Calculated properties

crystal; system; theory; result
(111)-oriented Si slab with one Si-H bond per top atom, to which 2.6 HCl per nm² is then added; recoil ejection of Si from the surface, kick along the outward normal to the Si atom and not to its ligands, which has 1 Si-Si and 3 Si-Cl bonds to the surface or its ligands and lies 0.82 Å below the highest atom, 1.15 nm² cell at 0 K, one trajectory after a recoil of 4.707 eV, the departing fragment being the kicked atoms with any ligands that hung on them, less any that have broken away; r2SCAN molecular dynamics; kinetic energy of the departing fragment along the normal (at 49.21 fs) 0.68 eV
F-modified W(110) (7.1 F nm⁻² added to the bare surface); recoil ejection of W from the surface, kick along the outward normal to the W atom, which has 10 W-W and 2 W-F bonds to the surface and lies 1.55 Å below the highest atom, 0.85 nm² cell at 0 K, one trajectory after a recoil of 11.98 eV, the departing fragment being the kicked atoms with any ligands that hung on them, less any that have broken away; r2SCAN molecular dynamics; "kinetic energy of the departing fragment along the normal (at 15.68 fs) 10.08 eV; kinetic energy of the departing fragment along the normal (at 33.09 fs) 7.07 eV; kinetic energy of the departing fragment along the normal (at 51.88 fs) 5.71 eV; kinetic energy of the departing fragment along the normal (at 74.77 fs) 4.37 eV; kinetic energy of the departing fragment along the normal (at 97.65 fs) 3.18 eV; kinetic energy of the departing fragment along the normal (at 127.07 fs) 2.03 eV"